Relaxed structures from a DFT study of interstitial C near the interface of Al2O3 on 4H-SiC(0001)

They can include metastable forms and reference structures, such as a clean host or a free molecule. Learned potentials proposed many of the starting structures, and made any amorphous part.

A periodic cell (Al50C76H4O81Si75, charge -4), relaxed in r2SCAN:
286
Lattice="11.0974 0 0 -0.4268 11.0892 0 0.2194 0.2714 24.2736" pbc="T T T"
C 8.154 0.81 0.121
C 4.266 4.408 0.125
C 6.475 6.695 0.223
C 3.468 7.439 0.218
C 0.433 8.212 0.153
C 5.622 9.659 0.238
C 0.051 0.118 0.305
C 10.308 3.072 0.306
C 7.313 3.74 0.279
C 8.665 8.94 0.289
C 2.555 10.451 0.316
C 5.171 1.504 0.35
C 2.136 2.337 0.391
C 1.253 5.241 0.387
C 9.441 5.983 0.446
Si 4.731 6.172 0.727
Si 6.479 0.261 0.821
Si 8.585 2.516 0.819
Si 5.586 3.266 0.819
Si 1.739 7.022 0.797
Si 6.875 8.427 0.801
Si 3.922 9.14 0.765
Si 8.976 10.703 0.838
Si 3.474 1.07 0.945
Si 2.631 4.054 0.949
Si 7.704 5.467 0.893
Si 0.85 9.885 0.881
Si 0.423 1.844 0.97
Si 9.91 7.708 0.952
Si 10.684 4.748 1.071
C 4.734 6.211 2.716
C 6.896 8.442 2.741
C 3.873 9.206 2.744
C 6.455 0.311 2.759
C 3.441 1.069 2.815
C 0.461 1.804 2.847
C 8.579 2.52 2.77
C 5.582 3.273 2.762
C 2.599 4.033 2.834
C 7.716 5.478 2.804
C 1.744 6.976 2.756
C 9.871 7.712 2.835
C 0.883 9.925 2.785
C 9.008 10.683 2.768
C 10.698 4.748 2.912
Si 5.161 7.951 3.33
Si 1.738 0.556 3.419
Si 9.84 1.306 3.424
Si 6.866 2.035 3.376
Si 3.891 2.797 3.418
Si 8.976 4.241 3.439
Si 6 4.998 3.387
Si 3.038 5.765 3.389
Si 0.057 6.49 3.444
Si 8.146 7.208 3.402
Si 2.185 8.694 3.38
Si 10.276 9.444 3.412
Si 7.297 10.168 3.377
Si 4.32 10.903 3.381
Si 0.899 3.524 3.465
C 1.744 0.554 5.318
C 9.848 1.303 5.329
C 6.862 2.038 5.299
C 3.882 2.782 5.322
C 8.99 4.249 5.338
C 6.007 4.998 5.304
C 3.028 5.745 5.309
C 0.045 6.479 5.34
C 8.147 7.211 5.312
C 5.16 7.95 5.272
C 2.173 8.69 5.301
C 10.279 9.441 5.314
C 7.296 10.166 5.294
C 4.307 10.91 5.296
C 0.898 3.516 5.352
Si 6.439 0.307 5.91
Si 3.456 1.05 5.92
Si 0.465 1.786 5.941
Si 8.559 2.528 5.941
Si 5.593 3.276 5.925
Si 2.608 4.019 5.938
Si 10.705 4.749 5.946
Si 7.712 5.488 5.932
Si 4.735 6.234 5.919
Si 1.752 6.969 5.938
Si 9.852 7.712 5.929
Si 6.861 8.442 5.914
Si 3.884 9.181 5.908
Si 0.894 9.915 5.926
Si 8.994 10.663 5.928
C 6.432 0.301 7.806
C 3.452 1.049 7.812
C 0.468 1.781 7.83
C 8.556 2.526 7.837
C 5.595 3.276 7.821
C 2.605 4.011 7.834
C 10.705 4.742 7.838
C 7.72 5.491 7.824
C 4.734 6.229 7.824
C 1.748 6.955 7.835
C 9.852 7.71 7.815
C 6.858 8.44 7.815
C 3.879 9.179 7.817
C 0.895 9.907 7.819
C 8.995 10.661 7.818
Si 8.127 0.791 8.447
Si 5.164 1.545 8.431
Si 2.18 2.282 8.45
Si 10.271 3.008 8.448
Si 8.564 8.934 8.449
Si 2.6 10.414 8.447
Si 10.711 11.135 8.444
Si 7.292 3.782 8.477
Si 4.314 4.502 8.457
Si 1.317 5.231 8.47
Si 9.425 5.991 8.456
Si 6.443 6.716 8.465
Si 3.454 7.457 8.461
Si 0.462 8.181 8.457
Si 5.584 9.667 8.463
C 8.108 0.78 10.339
C 5.162 1.553 10.3
C 10.257 2.99 10.329
C 9.439 6.004 10.328
C 8.56 8.938 10.329
C 2.598 10.419 10.346
C 10.715 11.118 10.33
C 2.185 2.283 10.357
C 7.298 3.797 10.401
C 4.311 4.492 10.358
C 1.31 5.21 10.382
C 6.448 6.709 10.352
C 3.444 7.451 10.362
C 0.469 8.165 10.351
C 5.576 9.66 10.374
Si 3.472 1.056 10.948
Si 0.463 1.765 10.909
Si 8.539 2.5 10.912
Si 8.984 10.654 10.928
Si 6.392 0.302 10.987
Si 5.592 3.26 10.972
Si 2.606 4.004 10.968
Si 10.667 4.731 10.963
Si 4.747 6.225 10.961
Si 1.74 6.928 10.983
Si 9.845 7.725 10.979
Si 6.862 8.426 11.016
Si 3.869 9.175 10.975
Si 0.901 9.882 10.96
Si 7.766 5.547 11.053
H 0.495 1.725 12.382
O 10.53 4.669 12.543
H 4.718 6.202 12.452
O 6.183 0.376 12.617
O 3.591 1.119 12.607
O 8.422 2.406 12.562
O 5.548 3.152 12.635
O 2.732 4.006 12.643
O 1.831 6.887 12.64
O 9.744 7.893 12.626
O 6.904 8.292 12.612
O 3.767 9.272 12.62
O 0.909 9.69 12.595
O 9.054 10.727 12.559
O 7.969 5.725 12.675
Al 4.264 10.86 13.547
Al 3.85 2.795 13.638
Al 8.083 7.418 13.608
Al 6.877 2.312 13.741
Al 9.333 4.11 13.716
Al 2.032 8.508 13.701
Al 10.163 9.407 13.745
Al 9.557 1.041 13.771
Al 2.571 5.431 13.963
O 10.32 2.62 14.139
O 10.514 11.131 14.386
O 7.948 0.998 14.597
O 5.027 1.783 14.608
O 7.707 3.751 14.554
O 8.698 8.852 14.648
O 2.731 10.182 14.592
O 2.083 1.785 14.717
O 3.907 4.35 14.747
O 2.914 7.096 14.725
O 0.485 8.745 14.765
Al 1.145 11.12 14.84
O 1.239 4.606 14.926
Al 0.716 2.863 15.036
O 9.734 5.205 15.101
O 5.215 10.339 15.108
O 7.572 6.777 15.254
Al 7.814 5.081 15.79
Al 6.691 11.141 15.799
Al 0.12 5.539 15.984
Al 3.902 9.584 16.119
Al 4.729 1.413 16.304
Al 8.109 8.333 16.301
Al 4.443 4.408 16.447
Al 2.878 7.178 16.506
O 11.082 2.43 16.614
O 1.008 6.913 16.596
Al 0.41 8.638 16.613
O 0.661 10.733 16.564
O 6.23 4.298 16.68
O 6.387 1.362 16.829
O 2.331 8.91 16.829
O 4.526 7.984 16.866
O 7.434 9.994 16.869
O 3.508 11.116 16.999
O 3.996 2.801 17.123
O 9.743 8.496 17.107
O 3.225 5.528 17.246
O 8.761 5.035 17.36
Al 0.297 0.97 17.535
O 0.299 4.753 17.599
Al 6.929 2.851 17.714
Al 10.009 3.6 17.713
O 8.631 2.486 17.79
O 7.207 7.499 17.781
Al 1.963 10.491 17.855
O 1.887 1.146 18.33
Al 1.834 5.212 18.414
Al 8.385 6.368 18.485
Al 5.344 7.783 18.518
Al 3.252 2.206 18.621
O 0.626 9.017 18.576
O 9.822 11.266 18.565
Al 7.184 10.206 18.669
O 5.536 9.603 18.847
Al 9.945 8.878 18.932
O 10.524 2.737 19.244
O 2.285 3.599 19.179
Al 9.153 1.421 19.29
O 6.405 3.317 19.299
O 7.555 0.699 19.352
O 9.751 7.106 19.356
O 2.699 10.115 19.373
O 4.568 1.35 19.494
O 5.468 6.332 19.552
O 1.595 6.451 19.648
O 8.321 9.282 19.629
Al 1.978 8.375 19.683
Al 4.333 10.618 19.687
O 3.709 7.932 19.766
O 8.072 5.403 19.902
Al 0.916 2.896 20.101
Al 6.331 4.954 20.168
Al 5.481 2.448 20.696
O 4.937 4.11 20.949
Al 9.396 6.208 20.946
O 1.307 1.388 20.985
O 10.303 9.689 21.083
O 9.496 1.164 21.203
O 0.696 4.202 21.216
Al 4.344 7.106 21.213
Al 1.424 5.892 21.43
O 1.558 8.833 21.392
Al 8.484 9.22 21.449
O 4.434 10.346 21.408
Al 11.006 0.319 21.516
O 6.006 7.974 21.514
O 3.185 5.702 21.726
O 10.974 6.856 21.685
O 8.456 7.443 21.811
O 4.057 2.197 21.925
O 7.044 2.377 21.869
O 6.725 5.279 21.997
O 7.166 10.345 21.973
O 9.338 4.6 22.085
Al 2.989 9.51 22.164
Al 8.076 0.941 22.32
Al 2.513 1.462 22.338
Al 3.915 4.136 22.391
Al 0.023 8.523 22.394
Al 6.948 6.909 22.535
Al 5.576 9.452 22.522
Al 7.708 3.966 22.585
Al 10.918 4.113 22.785
C 3.953 8.194 23.044
O 0.467 0.605 23.149
O 2.542 10.983 23.099
O 2.168 2.966 23.219
O 9.358 9.309 23.163
O 1.061 5.366 23.27
H 5.32 1.756 23.533
H 9.731 6.265 23.632

A periodic cell (Al50C76H4O81Si75, charge -3, net moment 1 μB), relaxed in r2SCAN:
286
Lattice="11.0974 0 0 -0.4268 11.0892 0 0.2194 0.2714 24.2736" pbc="T T T"
C 8.151 0.806 0.113
C 4.259 4.399 0.12
C 6.469 6.681 0.245
C 3.465 7.438 0.202
C 0.431 8.208 0.162
C 5.58 9.636 0.189
C 0.054 0.116 0.299
C 5.163 1.501 0.336
C 10.303 3.068 0.297
C 7.308 3.736 0.282
C 8.656 8.934 0.284
C 2.55 10.445 0.312
C 2.137 2.333 0.383
C 1.252 5.237 0.378
C 9.435 5.98 0.444
Si 4.727 6.145 0.732
Si 6.469 0.26 0.801
Si 8.582 2.514 0.821
Si 5.581 3.261 0.819
Si 1.723 7.011 0.81
Si 6.867 8.412 0.798
Si 3.9 9.149 0.82
Si 8.976 10.7 0.831
Si 3.47 1.069 0.945
Si 2.626 4.048 0.949
Si 7.704 5.457 0.906
Si 0.843 9.883 0.884
Si 0.421 1.843 0.965
Si 9.901 7.703 0.957
Si 10.679 4.744 1.069
C 6.451 0.298 2.737
C 4.727 6.208 2.709
C 6.89 8.444 2.73
C 3.87 9.197 2.747
C 3.438 1.063 2.81
C 0.46 1.802 2.839
C 8.577 2.515 2.765
C 5.577 3.267 2.756
C 2.595 4.029 2.83
C 7.713 5.473 2.807
C 1.742 6.972 2.753
C 9.867 7.709 2.834
C 0.881 9.921 2.783
C 9.007 10.68 2.758
C 10.695 4.744 2.907
Si 5.163 7.941 3.338
Si 1.734 0.554 3.42
Si 9.84 1.302 3.422
Si 6.863 2.029 3.369
Si 3.887 2.793 3.419
Si 8.974 4.235 3.442
Si 5.998 4.991 3.388
Si 3.034 5.757 3.393
Si 0.05 6.484 3.446
Si 8.143 7.205 3.402
Si 2.174 8.689 3.388
Si 10.273 9.441 3.413
Si 7.297 10.165 3.374
Si 4.318 10.903 3.383
Si 0.895 3.52 3.465
C 1.742 0.55 5.314
C 9.847 1.298 5.323
C 6.859 2.03 5.289
C 3.879 2.777 5.317
C 0.896 3.512 5.348
C 8.988 4.244 5.336
C 6.003 4.993 5.299
C 3.026 5.741 5.306
C 0.043 6.475 5.336
C 8.143 7.209 5.307
C 5.159 7.945 5.269
C 2.171 8.685 5.299
C 10.277 9.437 5.31
C 7.294 10.162 5.286
C 4.305 10.905 5.29
Si 6.438 0.302 5.909
Si 3.453 1.046 5.92
Si 0.462 1.782 5.94
Si 8.556 2.522 5.939
Si 5.591 3.27 5.923
Si 2.605 4.014 5.939
Si 10.703 4.745 5.947
Si 7.709 5.484 5.931
Si 4.733 6.228 5.921
Si 1.75 6.964 5.94
Si 9.85 7.708 5.929
Si 6.86 8.44 5.915
Si 3.882 9.176 5.911
Si 0.891 9.913 5.927
Si 8.993 10.66 5.927
C 6.43 0.296 7.802
C 3.451 1.044 7.808
C 0.466 1.777 7.826
C 8.554 2.521 7.832
C 5.593 3.271 7.817
C 2.603 4.006 7.83
C 10.703 4.739 7.835
C 7.718 5.487 7.821
C 4.733 6.225 7.821
C 1.747 6.952 7.833
C 9.85 7.706 7.812
C 6.856 8.437 7.813
C 3.878 9.175 7.814
C 0.894 9.903 7.816
C 8.993 10.657 7.814
Si 8.126 0.787 8.445
Si 5.163 1.541 8.429
Si 2.179 2.277 8.447
Si 10.269 3.004 8.445
Si 8.563 8.931 8.448
Si 2.598 10.409 8.446
Si 10.71 11.131 8.442
Si 7.291 3.778 8.475
Si 4.313 4.497 8.455
Si 1.315 5.227 8.47
Si 9.423 5.987 8.455
Si 6.442 6.712 8.465
Si 3.453 7.453 8.461
Si 0.46 8.177 8.457
Si 5.582 9.664 8.464
C 8.107 0.776 10.336
C 5.161 1.548 10.298
C 10.256 2.987 10.325
C 9.437 6.001 10.325
C 8.559 8.935 10.327
C 2.598 10.415 10.343
C 10.715 11.114 10.326
C 2.184 2.278 10.353
C 7.296 3.793 10.398
C 4.31 4.487 10.355
C 1.31 5.206 10.378
C 6.447 6.705 10.352
C 3.444 7.448 10.362
C 0.469 8.162 10.351
C 5.575 9.657 10.376
Si 3.471 1.051 10.944
Si 0.462 1.761 10.906
Si 8.539 2.496 10.908
Si 8.985 10.651 10.926
Si 6.392 0.299 10.986
Si 5.59 3.256 10.971
Si 2.605 3.999 10.965
Si 10.667 4.727 10.959
Si 4.746 6.22 10.96
Si 1.74 6.923 10.982
Si 9.844 7.721 10.977
Si 6.862 8.422 11.015
Si 3.867 9.172 10.977
Si 0.901 9.88 10.958
Si 7.766 5.543 11.052
H 0.495 1.72 12.379
O 10.532 4.667 12.54
H 4.715 6.195 12.452
O 6.186 0.38 12.618
O 3.588 1.113 12.603
O 8.424 2.403 12.558
O 5.546 3.144 12.634
O 2.73 4.001 12.638
O 1.838 6.882 12.64
O 9.745 7.89 12.624
O 6.905 8.289 12.611
O 3.76 9.273 12.624
O 0.911 9.692 12.594
O 9.06 10.723 12.557
O 7.971 5.72 12.675
Al 3.843 2.786 13.635
Al 8.088 7.417 13.602
Al 4.266 10.87 13.552
Al 6.88 2.302 13.728
Al 9.33 4.107 13.706
Al 2.046 8.509 13.692
Al 10.168 9.407 13.737
Al 9.561 1.038 13.768
Al 2.575 5.434 13.95
O 10.32 2.62 14.134
O 10.516 11.128 14.39
O 7.952 0.994 14.596
O 5.016 1.763 14.605
O 7.705 3.744 14.55
O 8.702 8.853 14.644
O 2.739 10.186 14.604
O 2.086 1.784 14.713
O 3.905 4.345 14.739
O 2.926 7.099 14.726
O 0.494 8.741 14.758
Al 1.148 11.119 14.833
O 1.242 4.609 14.917
Al 0.719 2.864 15.022
O 9.729 5.208 15.092
O 5.219 10.336 15.116
O 7.571 6.783 15.257
Al 7.814 5.08 15.773
Al 6.697 11.139 15.798
Al 0.121 5.542 15.966
Al 3.903 9.581 16.119
Al 4.732 1.4 16.304
Al 8.108 8.329 16.288
Al 4.439 4.4 16.432
Al 2.885 7.174 16.505
O 11.086 2.428 16.603
O 1.015 6.909 16.596
Al 0.421 8.636 16.594
O 0.669 10.722 16.564
O 6.225 4.306 16.673
O 6.392 1.361 16.831
O 2.337 8.905 16.842
O 4.532 7.985 16.89
O 7.434 9.986 16.875
O 3.526 11.102 17.03
O 3.997 2.794 17.114
O 9.747 8.48 17.093
O 8.755 5.024 17.348
O 3.235 5.527 17.251
Al 0.3 0.966 17.519
O 0.294 4.754 17.584
Al 6.928 2.866 17.697
Al 10.013 3.593 17.691
O 8.627 2.487 17.785
O 7.199 7.485 17.8
Al 1.964 10.485 17.866
O 1.887 1.142 18.327
Al 1.825 5.213 18.396
Al 8.394 6.35 18.472
Al 5.376 7.787 18.518
O 9.818 11.272 18.549
Al 3.249 2.208 18.609
O 0.626 9.018 18.584
Al 7.207 10.219 18.67
Al 9.947 8.853 18.896
O 5.563 9.595 18.882
O 10.529 2.74 19.227
O 2.284 3.604 19.173
Al 9.163 1.435 19.273
O 6.394 3.333 19.284
O 9.751 7.095 19.348
O 7.567 0.704 19.375
O 2.694 10.121 19.402
O 4.575 1.354 19.482
O 1.582 6.453 19.637
O 8.35 9.293 19.629
O 5.477 6.385 19.659
Al 1.967 8.363 19.688
Al 4.338 10.631 19.657
O 3.696 7.948 19.815
O 8.07 5.397 19.896
Al 0.916 2.898 20.09
Al 6.344 4.954 20.185
Al 5.491 2.448 20.679
Al 9.38 6.216 20.942
O 1.328 1.393 20.976
O 4.966 4.104 20.978
O 10.344 9.704 21.108
O 9.537 1.196 21.201
O 0.664 4.195 21.209
Al 4.327 7.01 21.18
Al 1.399 5.875 21.411
O 1.589 8.805 21.419
Al 8.55 9.24 21.439
O 4.471 10.371 21.401
Al 11.037 0.336 21.507
O 3.151 5.621 21.672
O 10.957 6.865 21.684
O 5.896 8.01 21.711
O 8.409 7.468 21.766
O 4.062 2.175 21.907
O 7.063 2.397 21.862
O 7.239 10.396 21.947
O 6.727 5.308 22.007
O 9.321 4.625 22.091
Al 3.032 9.526 22.114
Al 8.131 1.001 22.312
Al 2.514 1.451 22.341
Al 3.893 4.092 22.387
Al 0.045 8.52 22.41
Al 5.702 9.617 22.458
Al 7.697 3.986 22.594
Al 6.953 6.922 22.573
Al 10.896 4.12 22.78
C 3.759 8.015 23.004
O 0.508 0.607 23.144
O 2.58 10.963 23.091
O 2.197 2.971 23.209
O 9.363 9.287 23.165
O 1.051 5.366 23.264
H 5.306 1.763 23.519
H 9.721 6.263 23.63

A periodic cell (Al50C76H4O81Si75), relaxed in r2SCAN:
286
Lattice="11.0974 0 0 -0.4268 11.0892 0 0.2194 0.2714 24.2736" pbc="T T T"
C 8.171 0.769 0.126
C 5.571 9.612 0.143
C 10.317 3.037 0.206
C 7.315 3.724 0.226
C 4.291 4.393 0.177
C 6.475 6.632 0.22
C 3.483 7.376 0.243
C 0.063 0.006 0.276
C 5.179 1.493 0.324
C 1.283 5.197 0.35
C 0.455 8.215 0.254
C 8.655 8.882 0.278
C 2.575 10.502 0.269
C 2.217 2.322 0.356
C 9.468 5.959 0.41
Si 6.471 0.228 0.803
Si 0.467 1.799 0.822
Si 8.598 2.49 0.793
Si 4.765 6.102 0.801
Si 1.698 6.968 0.84
Si 6.859 8.386 0.777
Si 3.886 9.192 0.805
Si 5.614 3.233 0.85
Si 7.733 5.433 0.892
Si 0.916 9.889 0.947
Si 8.984 10.652 0.858
Si 3.491 1.057 0.983
Si 2.637 4.025 0.991
Si 10.7 4.704 1.032
Si 9.911 7.675 0.99
C 6.467 0.269 2.724
C 0.49 1.759 2.739
C 8.6 2.495 2.726
C 4.75 6.184 2.721
C 1.762 6.941 2.75
C 6.899 8.416 2.706
C 3.881 9.17 2.725
C 3.476 1.045 2.831
C 5.608 3.244 2.757
C 2.619 3.999 2.839
C 7.739 5.45 2.783
C 9.883 7.682 2.843
C 0.921 9.906 2.81
C 9.022 10.641 2.754
C 10.719 4.712 2.866
Si 5.179 7.926 3.343
Si 1.764 0.541 3.423
Si 9.871 1.277 3.386
Si 6.892 1.999 3.366
Si 3.918 2.766 3.437
Si 0.91 3.478 3.438
Si 8.998 4.211 3.426
Si 6.031 4.967 3.397
Si 3.052 5.73 3.412
Si 0.065 6.451 3.447
Si 8.157 7.184 3.402
Si 2.199 8.665 3.405
Si 10.3 9.417 3.424
Si 7.311 10.136 3.375
Si 4.338 10.877 3.393
C 1.762 0.54 5.311
C 9.876 1.281 5.29
C 6.885 2.008 5.277
C 3.907 2.76 5.32
C 0.914 3.484 5.32
C 9.01 4.226 5.314
C 6.028 4.976 5.294
C 3.047 5.722 5.306
C 0.065 6.451 5.327
C 8.16 7.193 5.298
C 5.177 7.931 5.263
C 2.194 8.665 5.301
C 10.301 9.42 5.309
C 7.313 10.142 5.279
C 4.327 10.881 5.291
Si 6.46 0.283 5.913
Si 3.475 1.029 5.926
Si 0.483 1.764 5.938
Si 8.585 2.502 5.925
Si 5.618 3.25 5.923
Si 2.623 3.992 5.934
Si 10.725 4.721 5.939
Si 7.735 5.469 5.925
Si 4.755 6.214 5.922
Si 1.77 6.946 5.945
Si 9.87 7.691 5.927
Si 6.879 8.423 5.918
Si 3.902 9.159 5.923
Si 0.915 9.9 5.932
Si 9.015 10.646 5.921
C 6.451 0.283 7.804
C 3.473 1.033 7.812
C 0.487 1.766 7.822
C 8.58 2.506 7.817
C 5.619 3.257 7.811
C 2.621 3.992 7.82
C 10.726 4.725 7.824
C 7.744 5.478 7.806
C 4.755 6.216 7.815
C 1.767 6.942 7.831
C 9.873 7.697 7.807
C 6.876 8.426 7.811
C 3.895 9.165 7.822
C 0.917 9.895 7.82
C 9.012 10.65 7.809
Si 8.144 0.778 8.446
Si 5.184 1.529 8.432
Si 2.2 2.266 8.448
Si 10.291 2.992 8.442
Si 4.334 4.488 8.438
Si 9.448 5.979 8.446
Si 8.584 8.923 8.444
Si 10.73 11.123 8.44
Si 7.323 3.769 8.452
Si 1.338 5.216 8.459
Si 6.467 6.699 8.459
Si 3.472 7.443 8.462
Si 0.482 8.169 8.458
Si 5.6 9.651 8.468
Si 2.618 10.405 8.461
C 8.118 0.775 10.348
C 5.183 1.546 10.309
C 10.277 2.983 10.328
C 4.334 4.484 10.332
C 9.465 6 10.318
C 6.474 6.696 10.349
C 8.578 8.934 10.327
C 10.732 11.113 10.325
C 2.204 2.277 10.359
C 7.332 3.795 10.364
C 1.337 5.204 10.364
C 3.462 7.441 10.366
C 0.49 8.161 10.357
C 5.585 9.644 10.379
C 2.615 10.422 10.373
Si 0.482 1.758 10.912
Si 8.555 2.501 10.904
Si 5.634 3.267 10.91
Si 2.63 4.001 10.947
Si 10.7 4.728 10.944
Si 9.001 10.655 10.917
Si 6.401 0.281 11.001
Si 3.492 1.069 10.975
Si 7.797 5.535 11.035
Si 4.77 6.213 10.953
Si 1.758 6.916 10.977
Si 9.864 7.721 10.973
Si 6.878 8.416 11.007
Si 3.876 9.162 10.983
Si 0.909 9.881 10.967
H 0.518 1.705 12.387
H 4.739 6.182 12.444
O 10.604 4.694 12.528
O 6.154 0.304 12.629
O 8.42 2.458 12.564
O 5.635 3.224 12.582
O 2.778 4.027 12.625
O 1.847 6.876 12.646
O 9.753 7.905 12.63
O 6.916 8.276 12.607
O 3.723 9.264 12.647
O 0.882 9.691 12.616
O 9.084 10.75 12.556
O 3.631 1.178 12.657
O 8.027 5.689 12.672
Al 4.058 2.973 13.542
Al 4.212 10.853 13.504
Al 9.349 4.167 13.647
Al 8.123 7.431 13.571
Al 2.025 8.516 13.699
Al 10.15 9.47 13.699
Al 9.56 1.083 13.757
Al 6.912 2.422 13.776
Al 2.546 5.471 13.926
O 10.323 2.663 14.108
O 10.444 11.145 14.462
O 7.953 1.068 14.604
O 5.165 2.027 14.633
O 7.748 3.812 14.606
O 8.697 8.913 14.628
O 3.96 4.473 14.683
O 2.714 10.166 14.671
O 2.829 7.134 14.77
O 0.475 8.848 14.815
O 1.267 4.575 14.942
O 1.992 1.652 14.956
Al 0.696 2.819 15.044
O 9.754 5.292 15.027
Al 1.052 11.028 14.955
O 7.583 6.849 15.246
O 5.079 10.614 15.245
Al 7.932 5.179 15.751
Al 6.692 11.26 15.809
Al 0.131 5.526 15.948
Al 4.745 1.352 16.213
Al 8.081 8.418 16.221
Al 3.774 9.668 16.179
Al 4.457 4.432 16.37
Al 2.823 7.209 16.543
O 10.895 2.409 16.598
O 0.929 6.931 16.644
Al 0.345 8.649 16.63
O 0.547 10.671 16.721
O 6.238 4.418 16.755
O 4.5 8.046 16.834
O 6.391 1.433 16.912
O 7.414 10.088 16.883
O 4.011 2.802 17.006
O 2.273 8.923 16.973
O 3.253 5.547 17.227
O 9.646 8.462 17.189
O 3.45 11.164 17.195
O 8.923 5.184 17.319
Al 0.202 1.006 17.557
O 0.36 4.686 17.564
Al 6.82 2.994 17.721
Al 10.019 3.622 17.719
O 7.24 7.534 17.74
O 8.516 2.696 18.067
Al 1.815 10.366 18.091
Al 1.903 5.087 18.337
Al 8.692 6.65 18.329
Al 5.53 7.824 18.296
O 1.755 1.172 18.443
Al 3.264 2.131 18.443
O 9.627 11.245 18.551
O 0.511 9.09 18.723
Al 7.104 10.356 18.665
O 5.506 9.613 18.76
Al 9.81 9.361 18.916
O 2.394 3.539 19.141
O 10.624 2.608 19.182
O 4.671 1.442 19.321
Al 9.106 1.539 19.398
O 6.247 3.532 19.396
O 7.395 0.851 19.526
O 5.407 6.459 19.54
O 9.924 7.371 19.466
Al 4.366 10.765 19.459
O 1.582 6.219 19.64
O 8.148 9.331 19.617
O 2.667 10.402 19.629
O 8.202 5.618 19.721
Al 1.053 2.74 20.018
Al 6.539 5.188 19.951
Al 0.59 7.703 20.021
O 3.497 8.056 20.121
Al 5.885 2.134 20.487
Al 9.396 6.224 20.957
O 10.155 9.838 20.968
O 1.483 1.361 21.103
Al 4.308 6.906 21.078
Al 2.887 9.373 21.069
O 9.583 1.279 21.241
O 0.71 3.973 21.218
O 4.6 10.614 21.211
Al 1.553 5.576 21.392
O 1.245 8.78 21.406
Al 8.474 9.195 21.433
Al 11.096 0.395 21.474
O 3.402 5.309 21.461
O -0.021 6.602 21.468
O 4.439 2.569 21.608
O 8.283 7.394 21.701
O 7.171 2.356 21.816
O 6.492 5.177 21.787
O 5.713 7.946 21.821
O 9.234 4.644 22.011
O 7.23 10.375 21.97
Al 3.021 1.479 22.128
Al 8.193 0.945 22.388
Al 5.571 9.699 22.396
Al 7.64 3.963 22.543
Al 3.961 4.057 22.605
Al 6.846 6.841 22.551
Al 10.832 4.139 22.705
O 3.539 8.959 22.717
Al 0.043 9.084 22.716
C 3.621 7.699 23.076
O 9.314 9.108 23.131
O -0.036 10.994 23.099
O 2.702 11.168 23.119
O 2.609 2.867 23.167
O 1.191 5.243 23.205
H 5.361 1.756 23.505
H 9.753 6.305 23.597
